Simulation summary

- self-supporting (001)-cut sheet of tetragonal anatase (I41/amd) TiO2 made up of 5 layers of cations, bare: r2SCAN+rVV10 (remark: not checked against measurements; these methods wrongly put other TiO2 phases below rutile) energy relative to the bulk rutile (P42/mnm) phase 478.7 meV per cation, energy of the crystal that it was cut from relative to the bulk rutile (P42/mnm) phase -4.3 meV per cation